the gas-phase reaction ZnH(OEt) → ZnH + OEt was studied in a collision-limit estimate on ωB97M(2)//PBE0-D3(BJ) (remark: not checked against measurements), where its common logarithm of an upper bound on the high-pressure-limit rate constant in s⁻¹ at 200 °C equals -23.1, its common logarithm of an upper bound on the high-pressure-limit rate constant in s⁻¹ at 300 °C equals -15.9 and its common logarithm of an upper bound on the high-pressure-limit rate constant in s⁻¹ at 400 °C equals -10.8.